Simulation summary

At the a collision-limit estimate on ωB97M-V//PBE0-D3(BJ) with Lindemann falloff level, the gas-phase reaction Al(C2H5)2(hfac) → Al(C2H5)2 + hfac (hfac: hexafluoroacetylacetonate) (remark: not checked against measurements) shows a log10 of an upper bound on the rate constant in s⁻¹ (300 °C, in 100 Pa of N2) of -32.0.

According to RPBE-D3//r2SCAN+rVV10, SiMe2(NMe2)2 adsorbed on bare Si0.5Ge0.5(100), with buckled dimers (p(2×2)) (coverage 0.82 per nm², reacted: split into SiC4H12N (on Ge and Si) and C2H6N (on Si), 1 Si-N bond opened) (remark: the same calculation in r2SCAN+rVV10 missed its lab check; one random arrangement of the alloy; other products may be lower) has a reactive adsorption energy from the gas (negative if exothermic) of -1.98 eV.

At the PBEsol + Boltzmann transport with a constant mean free path level, B2 ZnAu (at the r2SCAN equilibrium geometry) (remark: not checked against measurements; the lattice has imaginary phonons at 295 K in one or more functionals) shows a transverse orbital magnetoresistance Δρ/ρ (averaged over three axes, with field times mean free path at 100 T nm) of 0.40 %, a transverse orbital magnetoresistance Δρ/ρ (averaged over three axes, with field times mean free path at 1000 T nm) of 16 %, a longitudinal orbital magnetoresistance Δρ/ρ (averaged over three axes, with field times mean free path at 100 T nm) of 0.15 % and a longitudinal orbital magnetoresistance Δρ/ρ (averaged over three axes, with field times mean free path at 1000 T nm) of 5.8 %.

At the PBEsol level, pseudomorphic Ru on Ir(110) (remark: the same calculation in r2SCAN+rVV10 missed its lab check on wetting) shows an energy per atom to add monolayer 1 from the unstrained bulk metal (negative if it wets) of 0.03 eV, an energy per atom to add monolayer 2 from the unstrained bulk metal of 0.10 eV, an energy per atom to add monolayer 3 from the unstrained bulk metal of 0.04 eV, a change in surface energy from the first monolayer, against the bulk metal of 0.05 J/m², a binding energy per atom of the first monolayer against free atoms (positive if bound) of 7.74 eV and an energy per atom to bury the first monolayer under the substrate's top layer of -0.07 eV.

At the r2SCAN+rVV10//rev-vdW-DF2 level, OSiO(ads) → SiO(ads) + O(ads) on Si-terminated CoSi2(111) (remark: not checked against measurements) shows a reaction energy (each species adsorbed separately) of 1.35 eV.

According to HSE06 ΔSCF on r2SCAN+rVV10 geometries, a Cl atom (bonded to Ti; Cl-Ti 2.17 Å) of intact adsorbed TiCl4 on am-Al2O3 with a surface F concentration of 7.2 at./nm² (surface concentration Γ = 0.90 nm⁻²) (remark: its lab check passed, but had no case like this; one small patch, and a learned potential made the glass; the surface is metastable, as it has a lower form; partly dissociated, with a bond stretched by over 18%; a bond of the surface opens) has a core-level Cl 2p3/2 binding energy (from the vacuum level of the adsorbate-free surface, calibrated to one measured line) of 205.24 eV.

According to ωB97M-V/SMD//B3LYP-D4, the second transition state in the aqueous oxidation of the Ge-Si bond of Ge(OH)2F-SiH3 (a cluster model of SiGe) by H2O2 (3 further explicit waters, etchant at 1 mol/L, multistep oxidation; at this point: Ge-Si breaks and H transfer) has a Ge-Si Wiberg bond order (bond to the leaving group) of 0.39, an intrinsic atomic orbital charge on the central Ge of 1.01 e and an intrinsic atomic orbital charge on the leaving Si of 0.83 e.

At the transition-state theory on optB88-vdW//r2SCAN+rVV10 (no better than guessing on published processes) level, the initial uptake of bis(cyclopentadienyl)dihydridomolybdenum after the inhibitor acetylacetone (enol) (100 Pa; a layer with a one-molecule gap in each cell wherever it stays) on pristine W(110) compared with an amorphous Si3N4 surface carrying 4.3 NH2 and 4.3 NH groups per nm² (p_precursor = 10 Pa) (remark: r2SCAN+rVV10 missed its lab check on sticking probabilities; first steps on ideal surfaces, not a film's selectivity; one patch of a glass that a learned potential made; the slab has a lower form; this approach missed its lab check on selectivity; uptake on W(110) may be too high) shows a log10 of the uptake rate on W(110) over that on Si3N4 (150 °C) of 31.8, a log10 of the uptake rate on W(110) over that on Si3N4 (250 °C) of 26.8 and a log10 of the uptake rate on W(110) over that on Si3N4 (350 °C) of 23.4.

At the optB88-vdW//rev-vdW-DF2 level, CH3CH(CH2)NC(CH3)NC(CH2)CH3* dissociation into CH3C(CH2)NC(CH3)N* and CH3CHCH2* on Cu(111) (remark: not checked against measurements) shows a reaction energy (each species adsorbed separately) of 0.36 eV.

According to PBEsol ΔSCF on r2SCAN+rVV10 geometries, an F atom (bonded to 2 Zr of the surface) of reacted ClF3 (split into ClF (on O and Zr) and 2 × F (on Zr)) on clean (-111) face of ZrO2 in the monoclinic phase (surface concentration Γ = 0.75 nm⁻²) (remark: not checked against measurements; other products may be lower) has a core-level F 1s binding-energy shift (relative to F bonded to Cl in gaseous ClF3, the mean over its unlike such atoms) of -3.54 eV.

According to transition-state theory on r2SCAN+rVV10, the reaction N-H* + Ru(tmm)(CO)3 → N-Ru(CO)3(tmm·H)* (Ru(tmm)(CO)3 = tricarbonyl(trimethylenemethane)ruthenium) at a full inhibitor layer of benzoic acid (bound by PhCOOH + NH2* → C7H5O2* + NH3; 4.3 per nm²) on amorphous Si3N4 surface with 4.3 NH2 nm⁻² and 4.3 NH nm⁻² (A = 1.16 nm², P = 10 Pa) (remark: not checked against measurements; from a constrained structure, not a true saddle; its edge-sharing tetrahedra may be unusually reactive; one patch of a glass that a learned potential made; the final products' energy is unknown; the slab has a lower form; with estimated vibrations) has a log10 of the net rate per site in s⁻¹, ignoring competing reactions (150 °C) of -52.7, a log10 of the net rate per site in s⁻¹, ignoring competing reactions (250 °C) of -42.7 and a log10 of the net rate per site in s⁻¹, ignoring competing reactions (350 °C) of -35.9.

According to HISS, substitutional technetium on the gallium site in indium gallium zinc oxide (InGaZnO₄) (space group P2/m) (with its cations ordered, net spin 1 μB at charge +3 and 2 μB at charge +2) (remark: such values missed their lab check) has a vertical emission energy if radiative (electron capture at charge +3) of 2.39 eV and a vertical photoionization energy (hole release from charge +3) of 1.66 eV.

At the harmonic transition-state theory on optB88-vdW//rev-vdW-DF2 level, splitting of chemisorbed N(CH3)2 into adsorbed CH3NCH2 and a hydrogen adatom on Al-terminated θ-CuAl2(001) (remark: the same calculation in rev-vdW-DF2 missed its lab check on barriers; the barrier may be too low, as DFT didn't follow the whole path) shows a log10 of the forward rate constant in s⁻¹ (200 °C) of 4.7, a log10 of the forward rate constant in s⁻¹ (300 °C) of 6.2, a log10 of the forward rate constant in s⁻¹ (400 °C) of 7.3 and a log10 of the backward rate constant in s⁻¹ (300 °C, per site at unit coverages) of 3.0.

At the ωB97M(2)//PBE0-D3(BJ) level, the gas-phase reaction Ni(dmap)2 + HF → NiF(dmap) + Hdmap (dmap: 1-dimethylamino-2-propoxo) (remark: not checked against measurements; the saddle lies below the separated products; far from the other functionals; a ground state's spin is unsure; the reactants first form a complex; the products need a change of spin; the barrier from the reactants' complex may be much higher) shows an activation enthalpy at 298 K (one step, from separated reactants) of 7.9 kJ/mol.

At the RPBE on r2SCAN geometries level, vacancy-mediated migration of Au in ScAl3 (space group Pm-3m) (substitutional on the Al site, paired with V_Al) (remark: not checked against measurements) shows a solute-vacancy binding energy (positive if they attract) of -0.06 eV.

At the ωB97X-D3(BJ) level, gaseous IrCl(PF3)2 (name: chlorobis(trifluorophosphine)iridium) shows a zero-point energy of 0.654 eV.

According to PBEsol, the Σ9 (221)[1-10] symmetric tilt boundary in fcc Ag (remark: the same calculation in r2SCAN missed its lab check) has a grain boundary energy of 0.569 J/m².

According to PBEsol, In2CuCa (space group Cmcm) (crystal structure from r2SCAN, cell edges a, c, b in order of increasing length) has a product ρλ of resistivity and mean free path (constant mean free path, along a) of 16.4 ×10⁻¹⁶ Ω m², a product ρλ of resistivity and mean free path (constant mean free path, along b) of 21.2 ×10⁻¹⁶ Ω m², a product ρλ of resistivity and mean free path (constant mean free path, along c) of 19.8 ×10⁻¹⁶ Ω m² and a product ρλ of resistivity and mean free path (constant mean free path, from the conductivity's mean over directions) of 18.9 ×10⁻¹⁶ Ω m².

At the r2SCAN+rVV10 level, the reaction GeH3CH3(g) → GeH2CH3* + H* (dissociative adsorption) at two bonded surface atoms (bare Ge and bare Ge) on Ge(110) surface with its remaining dangling bonds terminated by H (1.36 nm² surface cell) shows a length of the new Ge-Ge bond in the product of 2.44 Å and a length of the new H-Ge bond in the product of 1.54 Å.

At the HSE06 ΔSCF level, an O atom (bonded to 3 Hf at 2.12 to 2.34 Å; 3.5 Å from the defect's centre; 2.1 Å into the amorphous HfO2 from the interface) at an O vacancy (charge +2; 4.4 Å into the amorphous HfO2 from the interface) in a stack of amorphous HfO2 on amorphous In3GaZn2O8 (remark: atoms' shifts narrowly missed their lab check; one small model of the interface; includes a wider rearrangement of the stack; atoms move off their sites; the defect has rebonded away from its first site) shows a core-level O 1s binding-energy shift (relative to the same atom without the defect) of 1.12 eV.

At the DD-RSH-CAM level, Hf on B's site in h-BN (space group P63/mmc) (remark: this method missed its lab check on levels) shows an emission width at 300 K (hole capture at charge 0) of 0.77 eV.

According to ωB97M-V//ωB97X-D3(BJ), the gas-phase dissociation ZnEt(vinyl) → ZnEt + C2H3 (remark: not checked against measurements) has a bond dissociation energy at 0 K of 3.42 eV.

According to r2SCAN+rVV10, an MFM capacitor at V = 0 (film: Pca21 Hf0.5Zr0.5O2 (001), both electrodes: Mo (110)) (8 cation planes thick, ordered alloy, bcc Mo strained to fit the film, abrupt single-domain model, polarization counted from cubic fluorite, with 1/2 O removed and 1/2 N added for each outermost cation at its top interface, polarized toward the top interface, planes counted from the interface that the polarization points away from) (remark: not checked against measurements) has a density of states at the Fermi level in cation plane 7 of 0.012 per eV per cation and a density of states at the Fermi level in cation plane 8 of 0.16 per eV per cation.

At the ωB97M-V//ωB97X-D3(BJ) level, the gas-phase dissociative ionization e⁻ + (CF3CO)2O → CF3C(O)OCO⁺ (as loosely held pieces) + CF3 + 2 e⁻ (parent molecule: trifluoroacetic anhydride) shows a thermochemical threshold energy at 0 K of 11.14 eV.